Computed values

* Cu2MgI4 (Cmmm): PBEsol lowest Γ-point phonon frequency excluding acoustic modes (imaginary reported as negative) -53.71 cm^-1
* AsCl3 (R-3), at 2 GPa: HSE06+D3 lowest Γ-point phonon frequency excluding acoustic modes (imaginary reported as negative) 57.33 cm^-1
* Hf2Ir3Ni3 (Pmmm): MACE-MPA-0 (machine-learned potential) lowest Γ-point phonon frequency excluding acoustic modes (imaginary reported as negative) 93.11 cm^-1
* Cu2HfP2 (P-3m1), -1.5% equibiaxial strain in (0001): r²SCAN lowest Γ-point phonon frequency excluding acoustic modes (imaginary reported as negative) 114.4 cm^-1
* CuScAlSe2Te2 (C2): PET-MAD-S 1.6 (machine-learned potential) lowest Γ-point phonon frequency excluding acoustic modes (imaginary reported as negative) 45.17 cm^-1
* Sr2RhAl (R3m): HSE06 lowest Γ-point phonon frequency excluding acoustic modes (imaginary reported as negative) 66.45 cm^-1
* TiW2O8 (P-3m1): MACE-MPA-0+D3(BJ) (machine-learned potential) lowest Γ-point phonon frequency excluding acoustic modes (imaginary reported as negative) 43.73 cm^-1
* MoNi3Cu4 (P-4m2): PBEsol lowest Γ-point phonon frequency excluding acoustic modes (imaginary reported as negative) 123.2 cm^-1
* Ta5Co4Mo (P4/mmm): EAM (force field) lowest Γ-point phonon frequency excluding acoustic modes (imaginary reported as negative) 51.80 cm^-1
* Hf2CoSi2 (C2/m): SevenNet-0 (machine-learned potential) lowest Γ-point phonon frequency excluding acoustic modes (imaginary reported as negative) 70.98 cm^-1
* Zn4S2SeTe (P3m1): PBEsol lowest Γ-point phonon frequency excluding acoustic modes (imaginary reported as negative) 39.97 cm^-1
* W2Ru5Co (Amm2): PET-OMat-S (machine-learned potential) lowest Γ-point phonon frequency excluding acoustic modes (imaginary reported as negative) 91.22 cm^-1
* KAuBa2Sb2 (P-6m2): SevenNet-l3i5 (machine-learned potential) lowest Γ-point phonon frequency excluding acoustic modes (imaginary reported as negative) -43.74 cm^-1
* HfNbSe3Te (P3m1): rVV10 lowest Γ-point phonon frequency excluding acoustic modes (imaginary reported as negative) 23.29 cm^-1
* Ti2Nb3Ni5 (P4/mmm): PET-OMat-S (machine-learned potential) lowest Γ-point phonon frequency excluding acoustic modes (imaginary reported as negative) 57.34 cm^-1
* NaYIn2Cl6 (R3): PBEsol lowest Γ-point phonon frequency excluding acoustic modes (imaginary reported as negative) 41.59 cm^-1